Within SCAN, RuCuNiAl3 (space group P3m1, no. 156) is found to have a volume of 12 Å³/atom.